adsorbate-free Mo(110), Al atom (bonded to 3 H and N, and to 3 Mo of the surface) of intact adsorbed AlH3(NMe3), surface concentration Γ = 0.89 nm⁻²
functional: r2SCAN+rVV10
remark: at best metastable, as a reacted form is lower
shortest bond length Al-H: 1.78 Å
longest bond length Al-H: 1.79 Å
bond length Al-N: 1.99 Å
shortest bond length Al-Mo (to the surface): 2.58 Å
longest bond length Al-Mo (to the surface): 2.63 Å
height above the adsorbate-free surface's top heavy atom: 2.0 Å

Mg_5 on bare β-Mo₂N-type tetragonal W₂N(001), most stable cluster geometry obtained, surface reaction not included
functional: r2SCAN+rVV10
remark: this method missed its lab check; a larger cell may hold a lower, longer shape; the program warned about an electronic state; the slab's magnetism may be an artefact; the surface is metastable, as it has a lower form
binding energy per atom against isolated adatoms (positive if bound): 0.31 eV
energy to detach one atom as an isolated adatom: 0.24 eV
energy per atom relative to the bulk metal: -0.70 eV
binding energy per atom against free atoms (positive if bound): 2.52 eV
energy to split into adsorbed clusters of 3 and 2 atoms: 0.67 eV

shorted FeCAP made of (001)-oriented Pca21 Hf₀.₅Zr₀.₅O₂ and W(110) electrodes, 8 cation planes thick, ordered alloy, bcc W strained to fit the film, abrupt single-domain model, polarization counted from cubic fluorite, with 1/2 O removed and 1/2 N added for each outermost cation at its top interface, at the top electrode
functional: TASK on r2SCAN+rVV10 geometries
remark: the same calculation in r2SCAN+rVV10 missed its lab check; includes any change in the interface's bonding
change in the electron barrier on polarization switching (pointing away from the electrode minus toward it): 0.35 eV

reconstructed adsorbate-free β-Si₃N₄(0001), recoil ejection of Si from the surface, 1.50 nm² cell at 0 K, Si with 3 Si-N bonds to the surface lying 0.66 Å below the highest atom, kick at 25° from the outward normal and a random open azimuth
functional: r2SCAN
remark: on a coarse k-mesh that may miss the band edges
theoretical band gap of the slab (before the kick): 3.23 eV

InGaZnO₄ in the amorphous phase, O atom (bonded to 2 Ga and 1 Zn; 3.71 Å from the defect) at an O vacancy holding one H (charge -1; as H on metal; the missing O was bonded to 2 Ga and 1 Zn; nearest metals Ga at 1.5 Å, Ga at 1.5 Å, Zn at 2.0 Å, Zn at 3.8 Å and In at 3.8 Å)
functional: r2SCAN
remark: not checked against measurements; a learned potential made the glass; metals trap two of the electrons, and in HSE06 such forms are almost never as stable as charge +1; without the cell's charged background, about 0.2 eV higher per unit of positive charge; with the core hole its sign may differ
initial-state O 1s binding-energy shift (relative to its element's mean in the defect-free film): 0.30 eV
initial-state O 1s binding-energy shift (relative to the same atom without the defect): 0.00 eV

surface reaction SiI₃OCH₃* → CH₃O* + SiI₃* on the Si termination of HfSi(210) indexed with b < c < a
functional: optB88-vdW//rev-vdW-DF2
remark: the same calculation in rev-vdW-DF2 missed its lab check; the path may rise further; it probably has a faster way to split; only an estimate, as no saddle converged
energy of the transition state relative to the gas-phase reactant: -2.60 eV

monoclinic hafnium oxide in P2₁/c, (Y_Hf–S_O) defect complex, charge +1, on the O site with 3 Hf at 2.04 to 2.14 Å, atom: Y with 6 O at 2.12 to 2.32 Å and 1 S at 2.71 Å, part of the defect
functional: HSE06 ΔSCF on r2SCAN geometries
remark: such values missed their lab check, which had only other elements
core-level Y 3d binding-energy shift (relative to Y on Hf's site at charge -1): 0.84 eV

cleavage of the Mo–O bond by HF in water for the MoO₂(OH)-OMoO₂OH cluster model of MoO₃, with 2 extra explicit water molecules and 1 M etchant, route where the new group first attaches to the metal
functional: PBE0-D3(BJ)/SMD//B3LYP-D4
remark: this method missed its lab check; the change with temperature is unreliable; the metal has fewer neighbors than in many solids, so may react far more easily than its film; the metal may hold too few waters; ωB97M-V's barriers on metals are below measured ones; forms with a further bridge, which can be much lower, were left out
log10 of the Eyring rate per bond in s⁻¹ (80 °C, 1 mol/L of etchant): 6.0

H-covered AlN(0001), reaction B(C2H5)3(g) + H* → B(C2H5)2* + C2H6(g) (exchange with a surface group; the molecule's C atom bonds to the surface group's H atom, and the rest of the molecule stays on the surface) at a surface Al atom, H on three top atoms in four, 1.00 nm² cell
functional: r2SCAN+rVV10
remark: not checked against measurements
adsorption energy before reaction (negative if bound): -1.03 eV
reaction energy (from the separated reactants to the separated products): -0.51 eV
reaction energy (from the separated reactants to the adsorbed products, before desorption): -0.69 eV
desorption energy of the gaseous product: 0.17 eV

TiO₂ glass, reaction Ti-O + CH3OH → Ti-OCH3 + H-O of one molecule with one Ti-O bond, in the transition-state structure for one 1.84 Å bond of the attacked TiO6 unit, selected for a low-energy TS, the leaving O bridging 2 Ti at an angle of 101°
functional: r2SCAN+rVV10
remark: a learned potential made the glass; other bonds change too
Bader charge of the attacked Ti: 2.31 e
Bader charge of the leaving O: -1.17 e
Bader charge of the molecule's O: -1.18 e
Bader charge of the transferred H: 0.66 e

a-InGaO (In:Ga = 2:1), In atom (bonded to 6 O at 2.03 to 2.54 Å), undefected host, quenched structure no. 7
functional: HSE06 on r2SCAN geometries
remark: such values missed their lab check, which had only other elements; a learned potential made the glass
quadrupole coupling C_Q of ¹¹⁵In: -369 MHz

In ad-cluster of 5 atoms on Rh(111), most stable cluster geometry obtained, surface reaction not included
functional: RPBE
remark: the same calculation in r2SCAN+rVV10 missed its lab check; the program warned about an electronic state
binding energy per atom against isolated adatoms (positive if bound): 0.02 eV
energy to detach one atom as an isolated adatom: 0.03 eV
binding energy per atom against free atoms (positive if bound): 2.89 eV
energy to split into adsorbed clusters of 3 and 2 atoms: 0.06 eV

Co migration in bulk Ru
functional: PBEsol
remark: the same calculation in r2SCAN missed its lab check
energy of the substitutional Co above the most stable state of Co there: 0.00 eV
energy of the pair of substitutional Co and a vacancy on Ru sites above the most stable state of Co there: 3.02 eV

titanium disilicide (TiSi₂) in Cmcm, (v_Ti–Cᵢ) defect complex
functional: r2SCAN + defect scattering theory
remark: not checked against measurements; only metastable, as the same atoms are lower as a pair
residual resistivity in the dilute limit (averaged over directions): 62.5 μΩ cm per at.%
residual resistivity in the dilute limit (along a): 48.3 μΩ cm per at.%
residual resistivity in the dilute limit (along b): 101 μΩ cm per at.%
residual resistivity in the dilute limit (along c): 38.2 μΩ cm per at.%

(101) surface of α-cristobalite SiO₂ with 4.9 Q³ silanols/nm², band of the Si-O stretch of OH bonded to Si (mixed with the bend of OH bonded to Si; motion of the slab's own bonds; 5 modes per cell) at the reacting site before the step O-H* + Ru(EtCp)(dmpd) → O-Ru(dmpd)* + EtCpH (dmpd = 2,4-dimethylpentadienyl), 1.6 nm² surface cell
functional: r2SCAN+rVV10
remark: such values missed their lab check in r2SCAN+rVV10
harmonic wavenumber (intensity-weighted mean): 915 cm-1
harmonic wavenumber with D in place of H: 873 cm-1

thermal ALD of Co on Co(0001) from Co(iPr-amd)2, then HCOOH, doses: 10 Pa for 2 s then 100 Pa for 10 s, with 5 s purges, iPr-amd: N,N'-diisopropylacetamidinate
functional: a mean-field microkinetic model on r2SCAN+rVV10//rev-vdW-DF2 (worse than guessing on published processes)
remark: this model missed its lab check; the precursor already loosens a ligand as it lands; the model has no sink for the precursor's carbon, so any that stays limits growth; the precursor may be bound too weakly, as this method favours another spin; saturation is unsure, as dense layers rebuild the surface; no growth of Co, with solid C favoured; that may be false, as this functional puts deposition too far uphill
net Co growth per cycle (100 °C): 0.00 atoms/nm²
net Co growth per cycle (200 °C): 0.010 atoms/nm²

Mg:Hf₀.₅Zr₀.₅O₂ in the antipolar Pbca phase, 6.25 cation% Mg, with compensating V_O on 3.12% of O sites, in-plane cell vectors of the polar phase's (111) plane scaled by -2% biaxial strain, own orientation of lowest energy, one special quasi-random Hf₁₅Zr₁₅Mg₂O₆₂ cell
functional: PBEsol
remark: not checked against measurements
energy relative to the polar Pca21 film: -14.2 meV per formula unit

In-Ga-Zn oxide (amorphous, 4:1:1 metal atomic ratio), In atom (with a share of the trapped electrons; neighbours O at 2.15, 2.20, 2.25 and 2.29 Å; nearest metal In at 2.90 Å; 2.04 Å from the defect) at an O vacancy holding one H (charge -1; as H on metal; the missing O was bonded to 4 In; nearest metals In at 1.6 Å, In at 2.0 Å, In at 2.3 Å, In at 2.7 Å and In at 3.8 Å)
functional: HSE06 on r2SCAN geometries
remark: such values missed their lab check, which had only other elements; a learned potential made the glass; it may ionize in a larger cell; metals trap two of the electrons, and in HSE06 such forms are almost never as stable as charge +1; the sign means little, as η is near 1
quadrupole coupling C_Q of ¹¹⁵In: 316 MHz
field-gradient asymmetry η: 0.92

Ti substitution for Si at the Si-terminated NiSi₂(111) ∥ O-terminated α-quartz SiO₂(0001) CSL interface, 0.88 nm² of interface per solute atom, surface cell ratio 7:4, relative rotation 19.1°, residual SiO₂ strain 2.4% / 2.4%
functional: RPBE
remark: not checked against measurements; an idealized interface, with no sites tried inside the SiO2; the partner has distorted
segregation energy from a substitutional site in bulk NiSi2 (negative if bound) (most stable site): -0.55 eV

subsurface nitrogen occupying an interstitial position in Si-terminated ZrSi₂(021), axes c < a < b, the most weakly bound atom of an adsorbed layer of 4.9 N atoms/nm² (3 per cell), with the others left on the surface, most stable site up to 2.58 Å deep
functional: r2SCAN+rVV10 on rescaled rev-vdW-DF2 geometries
remark: the same calculation in rev-vdW-DF2 missed its lab check on pure metals
energy relative to N on the surface: 0.21 eV

wurtzite GaN, Tc at the Ga position, charge +2, spin 1, about C3v symmetry, nucleus: Ga with 4 N at 1.92 to 2.02 Å, 3.24 Å from the atom with the most spin, mean of 6 alike
functional: HSE06
quadrupole coupling eQVzz/h of ⁶⁹Ga: 28.5 MHz
field-gradient asymmetry η: 0.17
net spin on the atom (in its Voronoi cell): 0.012 electrons
net s spin on the atom (in its PAW sphere): 0.003 electrons
net p spin on the atom (in its PAW sphere): 0.009 electrons
net d spin on the atom (in its PAW sphere): 0.001 electrons

a-GaZnO (Ga:Zn = 2:1), Zn atom (bonded to 4 O; 3.89 Å from the defect) at interstitial H (charge -1; as H on metal; nearest metals Ga at 1.6 Å, Zn at 1.9 Å, Ga at 3.0 Å, Ga at 3.3 Å and Ga at 3.6 Å)
functional: LAK on r2SCAN geometries
remark: such values missed their lab check; a learned potential made the glass; usually not the lowest form at this charge; includes a lasting rearrangement of the glass; the sign means little, as η is near 1
quadrupole coupling C_Q of ⁶⁷Zn: 13.0 MHz

RuO₂/o-Hf₀.₅Zr₀.₅O₂/RuO₂ stack in short circuit ((001)-oriented Pca2_1 film, O-terminated (100) electrodes), 10 cation planes thick, ordered alloy, rutile RuO2 strained to fit the film, abrupt single-domain model, polarization counted from cubic fluorite
functional: PBEsol with a finer k-mesh on r2SCAN+rVV10 geometries
remark: the same calculation in r2SCAN+rVV10 missed its lab check; sensitive to spin; includes any change in the interface's bonding
change in the electron barrier on polarization switching (pointing away from the electrode minus toward it): 1.47 eV

lanthanum- and hydrogen-doped tetragonal Hf₀.₅Zr₀.₅O₂ (space group P42/nmc) with La on 3.12% of the cation sites and H on 1.56% of the anion sites, no applied stress, one SQS realization with cell contents Zr₁₆Hf₁₅LaO₆₃H
functional: r2SCAN+rVV10
mean Born effective charge of La: 4.12 e
mean Born effective charge of Hf: 5.30 e
mean Born effective charge of Zr: 5.38 e
mean Born effective charge of O: -2.68 e
mean Born effective charge of H: -0.96 e